Calculated properties

Within r2SCAN molecular dynamics, one impact of a neutral 50 eV Ar atom on chlorinated monoclinic-phase HfO₂(-111), 2.3 nm⁻² terminal Cl plus 6.9 nm⁻² bridging Cl (incident along the normal, aimed at a point 0.1 Å from the highest Hf atom, on a line that passes 0.10 Å from Hf at the top and 1.27 Å from O 1.5 Å below the top, slab at 0 K, depths below the host's highest atom, negative above it) (remark: one trajectory, not a mean) is found to have a ΔPE at 109.3 fs of 18.14 eV and a ΔPE at 442.9 fs of 9.89 eV.
The recoil ejection of Si from the surface of α-cristobalite SiO2(101) with 4.9 single silanols per nm², then modified (OH replaced by Cl: 1.2 per nm²) (T = 0 K, cell area A = 1.63 nm², E_recoil = 30.48 eV, outward and ⊥ surface, Si bound to 4 substrate O atoms, height −2.77 Å relative to the topmost atom, single trajectory) was studied in r2SCAN molecular dynamics, where its ΔPE at 3.81 fs equals 3.85 eV, its ΔPE at 7.98 fs equals 6.73 eV, its ΔPE at 11.64 fs equals 8.57 eV, its ΔPE at 16.37 fs equals 12.17 eV, its ΔPE at 21.75 fs equals 15.03 eV and its ΔPE at 27.96 fs equals 18.17 eV.
The recoil ejection of H from the surface of Ge(100)-(2×1) with one SH and one H on each dimer, all SH on the same side of the dimer row (single recoil event of 4.562 eV, outermost H knocked outward at 0° to the surface normal, 1 H-S bond to the substrate, 1.28 nm² supercell at 0 K) was studied in r2SCAN molecular dynamics, where its ΔPE at 1.86 fs equals 0.54 eV, its ΔPE at 3.95 fs equals 1.82 eV, its ΔPE at 6.58 fs equals 2.91 eV, its ΔPE at 11.15 fs equals 3.50 eV and its ΔPE at 18.01 fs equals 3.71 eV.
Within r2SCAN molecular dynamics, the recoil ejection of ZnCl from the surface of rearranged form of amorphous InGaZnO4 with OH, then modified (OH replaced by Cl: 6.9 per nm²) (kick along the outward normal to the group ZnCl as a whole with ligands that it shared with its neighbours, which has 3 Zn-O, 1 Zn-Cl and 2 Cl-Zn bonds to the surface and whose Zn lies 1.70 Å below the highest atom, 1.16 nm² cell at 0 K, one trajectory after a recoil of 13.2 eV) (remark: a learned potential made the glass) is found to have a ΔPE at 10.25 fs of 0.99 eV, a ΔPE at 21.63 fs of 2.33 eV, a ΔPE at 33.74 fs of 2.91 eV, a ΔPE at 46.46 fs of 3.32 eV, a ΔPE at 59.17 fs of 4.41 eV and a ΔPE at 71.74 fs of 5.08 eV.
One impact of a neutral 25 eV Ar atom on bare TiN(100) (incident along the normal, on a line that passes 0.63 Å from N at the top and 1.49 Å from Ti 0.2 Å below the top, slab at 0 K, depths below the host's highest atom, negative above it) was studied in r2SCAN molecular dynamics (remark: one trajectory, not a mean), where its ΔPE at 1.2 fs equals -0.03 eV, its ΔPE at 7.1 fs equals -0.01 eV, its ΔPE at 13 fs equals 0.42 eV, its ΔPE at 19.1 fs equals 3.03 eV, its ΔPE at 26 fs equals 9.26 eV and its ΔPE at 32.6 fs equals 14.74 eV.
Within r2SCAN molecular dynamics, the recoil ejection of SiO from the surface of β-Si₃N₄ (10-10) slab, initially bare and then modified by exchanging 2 N for 3 O (6.0 per nm²) (recoil of 29.02 eV along the outward normal given to the entire SiO group with the ligands it shares with neighbours, 3 Si–O and 1 O–Si surface bonds, Si 2.42 Å beneath the top atom, cell area 1.32 nm², 0 K, one trajectory) is found to have a ΔPE at 4.86 fs of 3.20 eV, a ΔPE at 9.9 fs of 6.40 eV, a ΔPE at 14.97 fs of 9.26 eV, a ΔPE at 21.01 fs of 11.31 eV, a ΔPE at 28.79 fs of 14.46 eV and a ΔPE at 37.04 fs of 16.60 eV.
Within r2SCAN molecular dynamics, one impact of a neutral 25 eV F atom on Si(100)-(2×1), with one F on each dimer atom (incident along the normal, on a line that passes 1.31 Å from Si 2.5 Å below the top and 0.63 Å from Si 3.9 Å below the top, slab at 0 K, depths below the host's highest atom, negative above it) (remark: one trajectory, not a mean) is found to have a ΔPE at 23.9 fs of -2.34 eV, a ΔPE at 27.7 fs of -2.06 eV, a ΔPE at 41.4 fs of 11.68 eV, a ΔPE at 58.6 fs of 2.60 eV, a ΔPE at 213.6 fs of 12.40 eV and a ΔPE at 344.8 fs of 10.60 eV.
The recoil ejection of SiH from the surface of Si₀.₅Ge₀.₅(100) (2×1), H-capped on every dimer atom, with 0.8 nm⁻² of extra O added (kick along the outward normal to the group SiH as a whole, which has 1 Si-Si, 1 Si-Ge and 1 Si-O bonds to the surface and whose Si lies 1.38 Å below the highest atom, 1.22 nm² cell at 0 K, one trajectory after a recoil of 11.85 eV) was studied in r2SCAN molecular dynamics, where its ΔPE at 74.5 fs equals 8.81 eV.
The recoil ejection of W from the surface of initially bare W(110), then modified (added H: 3.5 per nm²) (kick along the outward normal to the W atom, which has 10 W-W and 1 W-H bonds to the surface and lies 1.06 Å below the highest atom, 0.85 nm² cell at 0 K, one trajectory after a recoil of 11.21 eV) was studied in r2SCAN molecular dynamics, where its ΔPE at 162.07 fs equals 9.66 eV, its ΔPE at 209.6 fs equals 9.81 eV and its ΔPE at 264.87 fs equals 10.09 eV.
Within r2SCAN molecular dynamics, the recoil ejection of Br from the surface of aluminum (110) (clean starting surface, added bromine coverage 8.9 nm⁻²) (single recoil event of 2.707 eV, outermost Br knocked outward at 0° to the surface normal, 1 Br-Al bond to the substrate, 0.90 nm² supercell at 0 K) is found to have a ΔPE at 22.74 fs of 0.39 eV, a ΔPE at 46.12 fs of 0.81 eV, a ΔPE at 81.18 fs of 1.42 eV and a ΔPE at 357.78 fs of 1.31 eV.
The recoil ejection of MoF from the surface of molybdenum (110) (clean starting surface, added fluorine coverage 4.8 nm⁻²) (outward normal recoil on the MoF moiety as a whole, bridging ligands shared with neighbours included, surface coordination 10 Mo-Mo/1 Mo-F/2 F-Mo, Mo 1.37 Å down from the highest atom, 0.84 nm² surface cell, 0 K, 9.81 eV, one trajectory) was studied in r2SCAN molecular dynamics, where its ΔPE at 145.31 fs equals 7.93 eV, its ΔPE at 187.81 fs equals 7.95 eV and its ΔPE at 253.19 fs equals 7.91 eV.
Within r2SCAN molecular dynamics, one impact of a neutral 35 eV Ar atom on bare amorphous Al2O3 (incident along the normal, aimed at a point 0.1 Å from the middle of the widest gap between the top atoms, on a line that passes 0.60 Å from O 1.6 Å below the top and 1.78 Å from Al 1.7 Å below the top, slab at 0 K, depths below the host's highest atom, negative above it) (remark: one trajectory, not a mean; a learned potential made the glass) is found to have a ΔPE at 1 fs of -0.03 eV, a ΔPE at 6 fs of 0.14 eV, a ΔPE at 11 fs of 1.81 eV, a ΔPE at 16.1 fs of 8.48 eV, a ΔPE at 18.3 fs of 10.85 eV and a ΔPE at 23 fs of 11.16 eV.
Within r2SCAN molecular dynamics, the recoil ejection of Cu from the surface of copper (111) (clean starting surface, added oxygen coverage 4.6 nm⁻²) (outward normal kick of 6.947 eV, Cu site with 9 Cu-Cu and 1 Cu-O bonds to the surface, 1.10 Å down from the uppermost atom, 0.66 nm² surface cell at 0 K, one trajectory) is found to have a ΔPE at 13.01 fs of 0.54 eV, a ΔPE at 23.59 fs of 0.78 eV, a ΔPE at 36.99 fs of 1.89 eV, a ΔPE at 49.1 fs of 2.78 eV, a ΔPE at 65.36 fs of 3.60 eV and a ΔPE at 83.3 fs of 4.15 eV.